First-principles data

* amorphous Ga-Zn-O with Ga:Zn = 5:1, Ga atom (bonded to 5 O; to 4 O without the defect; 2.51 Å from the defect) at interstitial H (charge -1; as a hydroxyl; nearest metals Ga at 2.3 Å, Zn at 2.4 Å, Ga at 2.5 Å, Ga at 2.6 Å and Ga at 2.7 Å): DFT-r2SCAN (remark: such values missed their lab check; a learned potential made the glass; metals trap two of the electrons, and in HSE06 such forms are almost never as stable as charge +1; includes a lasting rearrangement of the glass) quadrupole interaction constant C_Q of the ⁷¹Ga nucleus 15.4 MHz, electric-field-gradient (EFG) asymmetry η 0.81
* O in an interstitial site of the Σ3 (112)[1-10] symmetrical tilt boundary in CsCl-structured RuAl, most stable interstitial site, one solute atom per 0.87 nm²: DFT-r2SCAN (remark: not checked against measurements; the host has moments that may be an artifact) segregation energy relative to an interstitial site in bulk RuAl (negative = favourable) -0.61 eV